HSE06-D3(BJ)//r²SCAN+rVV10 run on amorphous Si3N4 with surface densities of 4.3 NH2 and 4.3 NH per nm², reaction N-H* + Ta(NMe2)5 → N-Ta(NMe2)4* + HNMe2 (Ta(NMe2)5 = pentakis(dimethylamido)tantalum), 1.16 nm² of surface per supercell (remark: not checked against measurements; its edge-sharing tetrahedra may be unusually reactive; one patch of a glass that a learned potential made; the slab has a lower form) finished: final-state energy with products adsorbed, relative to reactants at infinite separation = -1.32 eV, reaction energy from the separated reactants to the separated products = -0.79 eV, reaction energy between isolated reactants and isolated products, surface annealed = -0.96 eV, E_des of the gaseous product = 0.53 eV
RPBE//rev-vdW-DF2 run on O* + HF* → F* + OH* on Mo(321) (remark: not checked against measurements) finished: ΔEr (each adsorbed species calculated separately) = -1.43 eV
r²SCAN+rVV10//rev-vdW-DF2 run on the reaction CH3NC(CH3)(O)NCH3* → Me-amd* + O* on Ru(10-15), Me-amd: N,N'-dimethylacetamidinate (remark: not checked against measurements) finished: ΔEr (each adsorbed species calculated separately) = -1.32 eV
rev-vdW-DF2//r²SCAN+rVV10 run on amorphous Al2O3 with 7.2 OH per nm², reaction [C6H5N]H* + Mo(NMe2)4 → [C6H5N]Mo(NMe2)3* + HNMe2 (Mo(NMe2)4 = tetrakis(dimethylamido)molybdenum) at a full inhibitor layer of aniline (bound by aniline + OH* → C6H6N* + H2O; 4.5 per nm²), less one molecule per cell,, 1.11 nm² cell (remark: not checked against measurements; one patch of a glass that a learned potential made; the slab has a lower form) finished: final-state energy with products adsorbed, relative to reactants at infinite separation = 1.56 eV
RPBE//rev-vdW-DF2 run on surface reaction RhH(ads) → Rh(ads) + H(ads) on Rh(111) (remark: this method puts whole depositions too far uphill) finished: ΔEr (each adsorbed species calculated separately) = 0.09 eV
optB88-vdW//rev-vdW-DF2 run on reaction Ti(N(CH3)2)2* → Ti(N(CH3)2)* + N(CH3)2* on Al-terminated Al3Ti(110) (remark: this method puts whole depositions too far uphill; the program warned about an electronic state) finished: ΔEr (each adsorbed species calculated separately) = 0.61 eV
optB88-vdW//rev-vdW-DF2 run on the reaction CH3N(C)CH2CH2N(CH2)CH3* → CH3N(C)CH2CH2N(CH)CH3* + H* on Al/Co-terminated CoAl(110) (remark: not checked against measurements) finished: ΔEr (each adsorbed species calculated separately) = -0.35 eV
ωB97M-V//r²SCAN+rVV10 run on α-cristobalite SiO2(101), θ(F) = 4.9 nm⁻², ligand transfer F* + AlCl(CH3)2 → Cl* + AlF(CH3)2, which hands Cl to a top Si atom (originally bonded to 3 O and 1 F), periodic surface cell, 1.63 nm² in area (remark: not checked against measurements; the by-product is still bonded) finished: reaction energy from the separated reactants to the adsorbed products, before desorption = -0.04 eV, desorption energy of the volatile product = 0.33 eV
r²SCAN+rVV10 run on TiN(111), with a full layer of O in the places of the next N, and H on one O in three, reaction O-H* + Hf(NMe2)4 → O-Hf(NMe2)3* + HNMe2 (first ligand exchange), slab model with a 0.93 nm² lateral cell (remark: not checked against measurements) finished: reaction energy for the lowest-energy site found, between separated reactants and separated products = -1.83 eV
ωB97M-V//r²SCAN+rVV10 run on amorphous Ta2O5 film surface with an areal OH density of 4.7/nm², reaction O-H* + Mo(cht)(CO)3 → O-Mo(CO)3(cht·H)* (Mo(cht)(CO)3 = tricarbonyl(cycloheptatriene)molybdenum), 1.27 nm² of surface per supercell (remark: not checked against measurements; one patch of a glass that a learned potential made; the slab has a lower form) finished: final-state energy with products adsorbed, relative to reactants at infinite separation = -0.96 eV
HSE06-D3(BJ)//r²SCAN+rVV10 run on clean arsenic-terminated silicon (001) surface, 2×1, reaction Bi (adatom) + As (top layer) → Bi (top layer) + As (adatom) (an adatom's exchange into the top layer), slab model with a 2.36 nm² lateral cell (remark: not checked against measurements) finished: energy change of the reaction = 0.67 eV, reaction energy for forming the product at the most favorable site found = 0.57 eV
HSE06-D3(BJ)//r²SCAN+rVV10 run on Si(100)(2×1)-F, one F atop each dimer atom, etch step (*Ge)(*Si)SiF2 + F2(g) → (*Si)SiF3 + *GeF (F2 breaking the Si-Ge back bond; once the site has reacted with 1 F2; Ge in place of one of the site's Si neighbours), periodic surface cell, 1.18 nm² in area (remark: not checked against measurements; a ligand bridges two atoms, which the equation doesn't show) finished: reaction energy relative to the separated reactants = -6.63 eV
rev-vdW-DF2//r²SCAN+rVV10 run on Ti(0001) with 3.4 F per nm² on its terrace, etch step *TiF2 + *F → TiF3(g) (the Ti is an adatom, and takes F from the terrace), 1.19 nm² cell (remark: not checked against measurements; its electronic state is in doubt; r2SCAN+rVV10's magnetism here may be an artefact) finished: reaction energy to the adsorbed products, before desorption = 0.61 eV, E(adsorbed product, lowest form found) − E(reactant state) = 0.36 eV
r²SCAN+rVV10//rev-vdW-DF2 run on Mo(NH3)(CO)3* dissociation to Mo(CO)3* + NH3* on β-Mo2N(001) (Mo/N termination) (remark: this method puts whole depositions too far uphill; the program warned about an electronic state) finished: ΔEr (each adsorbed species calculated separately) = 0.21 eV
optB88-vdW//rev-vdW-DF2 run on loss of one H atom from adsorbed NH2 to the surface, forming NH* and H*, on Si-terminated TaSi2(10-12) (remark: not checked against measurements; the surface itself rearranges) finished: ΔEr (each adsorbed species calculated separately) = -0.32 eV
PBE0-D3(BJ) on r²SCAN+rVV10 geometries run on amorphous Si44N62H26 (a model of SiN:H at 20 at.% H concentration), reaction Si-H + HF → Si-F + H2 of one molecule with one Si-H bond, mean value for 3 representative bonds (remark: the same calculation in r2SCAN+rVV10 missed its lab check on reaction energies; the glass is a bond-switching model) finished: E(reacted glass) + E(gas-phase by-product) − E(pristine glass) − E(gas-phase reactant) = -1.27 eV
rev-vdW-DF2 run on surface reaction SiClF3* → SiClF2* + F* on the Si-terminated IrSi(011) surface (axes b < a < c) (remark: not checked against measurements) finished: ΔEr (each adsorbed species calculated separately) = -1.44 eV
optB88-vdW//rev-vdW-DF2 run on loss of one F atom from adsorbed SiF2CH3 to the surface, forming SiFCH3* and F*, on Si-terminated CoSi2(111) (remark: not checked against measurements) finished: ΔEr (each adsorbed species calculated separately) = 0.36 eV
optB88-vdW//rev-vdW-DF2 run on cleavage of adsorbed CHNH2 into adsorbed CHNH and one H adatom on the Si-terminated (021) face of TiSi2 in the C49 structure (lattice constants ordered a < c < b) (remark: not checked against measurements) finished: ΔEr (each adsorbed species calculated separately) = -0.31 eV
r²SCAN+rVV10//rev-vdW-DF2 run on reaction Ru(OH)* → Ru* + OH* on Ru/Si-terminated CsCl-type RuSi(110) (remark: this method puts whole depositions too far uphill) finished: ΔEr (each adsorbed species calculated separately) = 0.28 eV
RPBE//rev-vdW-DF2 run on dissociation step P2* → 2P* on the Si-terminated t-MoSi2(112) surface (remark: not checked against measurements; the surface itself rearranges) finished: ΔEr (each adsorbed species calculated separately) = -0.25 eV
r²SCAN+rVV10 run on amorphous HfO2 film surface with an areal OH density of 6.7/nm², reaction O-[C6H11]* + Ru(EtCp)2 → O-Ru(EtCp)* + [C6H11]EtCp (Ru(EtCp)2 = bis(ethylcyclopentadienyl)ruthenium) at a full inhibitor layer of 3-hexyne (bound by hexyne + H* → C6H11*; 2.5 per nm²), 1.19 nm² of surface per supercell (remark: not checked against measurements; one patch of a glass that a learned potential made) finished: final-state energy with products adsorbed, relative to reactants at infinite separation = 1.44 eV
RPBE//rev-vdW-DF2 run on elementary step *SiOC(CH3)(CHC(CH3)(O)) → *acac + *Si over Ir(211), acac: acetylacetonate (remark: not checked against measurements) finished: ΔEr (each adsorbed species calculated separately) = -0.11 eV
r²SCAN+rVV10 run on Cu(100) with 1.0 F per nm² on its terrace, etch step *CuF + *F → CuF2(g) (the Cu is an adatom, and takes F from the terrace), 1.01 nm² cell (remark: not checked against measurements; the open-shell product is less sure) finished: ΔE_rxn including desorption of the products = 3.34 eV, desorption energy of the volatile product = 3.46 eV